Simulation summary

| formula | symmetry | system | theory | remark | principal value of A(⁴⁷Ti) with the smallest magnitude [MHz] | principal titanium-47 hyperfine parameter of intermediate magnitude [MHz] | largest-magnitude principal value of the ⁴⁷Ti hyperfine tensor [MHz] | core spin-polarisation contribution to the ⁴⁷Ti Fermi contact term [MHz] |
|---|---|---|---|---|---|---|---|---|
| antiferrodistortive O3SrTi | - | Ti-site Co, charge 0, spin 1/2, about C1 symmetry, nucleus: Ti with 6 O at 1.89 to 2.04 Å, 3.89 Å from the atom with the most spin | HSE06 | hardly checked against measurements for such a metal; some of the distortion may be the host's own | 1.16 | 1.18 | 2.27 | -0.02 |
| ferroelectric orthorhombic HfO2 | - | complex of Hf-site Ti and a vacant O site, charge -2, spin 1, on the O site with 4 Hf at a mean 2.18 Å, about C1 symmetry, nucleus: Ti with 6 O at 2.19 to 2.36 Å, part of the defect and with the most spin | HSE06 | transition-metal guests' couplings missed their lab check; much of the isotropic part may be the PAW potential's error; the electron may be partly the host's own; the orbital term is left out, and may be large | 26.6 | 35.0 | 36.9 | 47.9 |
| wurtzite AlN | P63mc | Ti on Al's site next to interstitial H, charge +1, spin 1/2, about Cs symmetry, nucleus: Ti with 4 N at 1.94 to 2.14 Å, part of the defect and with the most spin | HSE06 | transition-metal guests' couplings missed their lab check; this charge is never the stable one; much of the isotropic part may be the PAW potential's error; the orbital term is left out, and may be large | 15.7 | 36.1 | 72.7 | 56.4 |
| rutile O2Ti | - | complex of Ti-site Mg and a vacant O site, charge +1, spin 1/2, about C1 symmetry, nucleus: Ti with 6 O at 1.82 to 2.24 Å, 2.24 Å from the atom with the most spin | HSE06 | this charge is never the stable one | 1.88 | 2.11 | 2.19 | -0.61 |